- calcium metatantalate (Imm2, No. 44): HSE calculated band gap Eg 4.04 eV; vs measured: CaTa2O6 (phase not stated): band gap 4.0 eV
- CdSnSeTe (R3m, No. 160): r²SCAN average electron effective mass 0.45 m_e
- Rb2SiH6 (Fm-3m, No. 225): OFR2 hole effective mass mh* harmonically averaged over directions 1.425 m_e
- Sr2PbO4-type cadmium stannate, uniaxial strain ε = +1.5% along [001]: r²SCAN strain energy Es 1.864 meV atom⁻¹, uniaxial stress (tension positive) 3.106 GPa
- MgCd2Zn3Se6 (P3m1, No. 156): r²SCAN mean atomic volume 25.3 Å³/atom
- BeCd2ZnTe4 (R3m, No. 160): GGA-PBEsol hole effective mass mh* harmonically averaged over directions 0.220 m_e, G_VRH 18.78 GPa, Young's modulus (Voigt–Reuss–Hill average) 49.61 GPa, stiffness matrix element C11 70.68 GPa, stiffness matrix element C12 30.96 GPa
- Ga6NPSb4 (Pmm2, No. 25): DFT-LDA (remark: doubtful: it includes the strain energy of another functional's geometry) enthalpy of formation -0.11 eV atom⁻¹
- ScVO2Cl2 (Pmm2, No. 25): r2SCAN+D3(BJ) total magnetic moment per atom 0.33 Bohr magnetons per atom
- Ga4NP2Sb (P3m1, No. 156), uniaxial strain ε = -2% along [1-100]: MACE-MPA-0 (machine-learned potential) strain energy Es 1.347 meV atom⁻¹, uniaxial stress (tension positive) -1.131 GPa
- TaCo3S4 (P-43m, No. 215): r²SCAN (remark: not the ground state; doubtful: the cells may be in different spin or electronic states, so their differences needn't come from the stated change) lowest ω_opt(Γ) (< 0 if imaginary) -695.2 cm^-1
- BaSr5Zr6O18 (P-6m2): HSE calculated band gap Eg 4.92 eV
- Ti2Cr (Cmcm, No. 63): HSE12 (remark: without LO-TO splitting) highest-frequency Γ mode without LO–TO splitting 334 cm^-1